Simulation summary

- antimony-doped 4H-SiC (P6_3mc) containing 3.0×10²¹ cm⁻³ of substitutional Sb_C (6.25% of that sublattice), ordered array of neutral impurities on hexagonal (h) sites, 4 nearest-neighbor Si, pure host's r2SCAN lattice, local symmetry 3m, spin-orbit coupling neglected: LAK on r²SCAN geometries (remark: not checked against measurements; another form is close in energy, and other methods may prefer it; the valence band edge is ill-defined) computed mean energy of the second-lowest minority-spin impurity band in the gap (above the valence band edge) 1.16 eV, computed bottom of the second-lowest minority-spin impurity band in the gap (above the valence band edge) 0.15 eV, computed top of the second-lowest minority-spin impurity band in the gap (above the valence band edge) 1.96 eV, filling of the second-lowest minority-spin impurity band in the gap 99 %, share on Sb of the second-lowest minority-spin impurity band in the gap 44 %, neighbor-atom character around Sb of the second-lowest in-gap impurity band in the minority-spin channel 20 %
- reaction SiH₄* + I* → SiH₃* + HI* on the Mo(111) surface: rev-vdW-DF2 (remark: not checked against measurements) ΔrE for separately adsorbed species 0.62 eV
- (100) surface of δ-ZnCl₂, reaction Zn(en)* + 2 Cl* → Zn vacancy + ZnCl2(en)(g) (en = ethylenediamine) at a top Zn atom (originally bonded to 4 Cl), 1.82 nm² slab cell: RPBE//r²SCAN+rVV10 (remark: not checked against measurements) etch product desorption energy 0.48 eV
- Cu [Fm-3m], N trapped at a vacancy, N next to 5 Cu, including the vacancy's formation, N taken from NH3 with release of H2: r²SCAN (remark: not checked against measurements) solution energy without ZPE correction 3.75 eV, E_sol (with ZPE) 3.32 eV
- amorphous InGaZnO4 of low density (5.24 g/cm³), O atom (bonded to 3 In and 1 Ga at 1.86 to 2.36 Å), defect-free, quenched sample 5: HSE06 on r²SCAN geometries (remark: such values missed their lab check; a learned potential made the glass) ¹⁷O quadrupolar coupling constant C_Q 2.38 MHz
- 2H-WSe2 [P63/mmc], Rh on W's site: DD-RSH-CAM ZPL (h⁺ capture at q = -1) 0.79 eV, reorganization energy for hole capture by the q = -1 defect 0.11 eV, mean energy of the phonons coupled to hole capture by a centre of charge -1 16 meV, classical NMP hole-capture barrier (initial charge state -1) 1.01 eV, emission peak energy for radiative hole capture in charge state -1 0.68 eV, PL FWHM (300 K, hole capture, initial charge -1) 0.18 eV
- the gas-phase reaction Zn(acac)2(C2H4) → Zn(acac)2 + C2H4, acac: acetylacetonato: PBE0-D3(BJ) (remark: not checked against measurements; a ligand is only loosely held) BDE at 298 K 11.6 kJ mol⁻¹, ΔS_rxn at 298 K and 1 bar 114 J/(mol K)
- surface of dried amorphous SiO₂, with exposed Si atoms under strain and 1.4 free OH per square nanometre, Cl atom (bonded to Ta; one of 5 alike) of intact adsorbed TaCl5, surface coverage 0.69 nm⁻²: PBEsol ΔSCF on r²SCAN+rVV10 geometries (remark: not checked against measurements; one small patch, and a learned potential made the glass; the surface is metastable, as it has a lower form; at best metastable, as a reacted form is lower; a bond of the surface opens) Cl 2p3/2 CLS (ref. Cl bonded to Ta in TaCl₅ gas, heavy-neighbour distance 2.27 Å) -3.06 eV
- gaseous InF(OH)2⁻, doublet, anion of: fluorodihydroxoindium: ωB97X-D3(BJ) In-F internuclear distance 2.049 Å, center-to-ligand In-O separation 2.069 Å, smallest F–In–O valence angle 101 °, max. bond angle F-In-O 110 °, θ(O–In–O) 104 °
- amorphous In-Ga-Zn oxide (In:Ga:Zn = 10:1:1), In atom (bonded to 5 O; to 6 O without the defect; 2.51 Å from the defect) at an O vacancy (charge +2; the missing O was bonded to 4 In; nearest metals In at 2.2 Å, In at 2.5 Å, In at 2.6 Å, In at 2.6 Å and In at 3.7 Å): r²SCAN (remark: such values missed their lab check, which had only other elements; a learned potential made the glass) ¹¹⁵In quadrupolar coupling constant C_Q 177 MHz, η (EFG) 0.89
- the gas-phase ion-pair formation e⁻ + RuMeCl3 → RuCl3⁻ + CH3⁺ + e⁻: B2GP-PLYP-D3(BJ)//ωB97X-D3(BJ) (remark: not checked against measurements; a ground state's spin is unsure) thermodynamic threshold energy at 0 K 8.30 eV
- a-HfO₂ (6.7 OH/nm²), reaction O-H* + HfI4 → O-HfI3* + HI at a full inhibitor layer of trimethoxy(propyl)silane (bound by Si(nPr)(OMe)3 + H* → SiC5H13O2* + CH4O; 2.5 per nm²), cell footprint 1.19 nm², gas pressure set to 10 Pa: transition-state theory on optB88-vdW//r²SCAN+rVV10 (remark: not checked against measurements; an unconfirmed saddle; one patch of a glass that a learned potential made; with estimated vibrations) Arrhenius activation energy Ea with the adsorbed state as initial state, T = 250 °C 1.06 eV, log10 of the forward rate constant from the adsorbed state (s⁻¹) at 250 °C 1.9, log kb (base 10, backward reaction, s⁻¹) at 250 °C 1.0, log10 of the reaction probability at 250 °C -9.8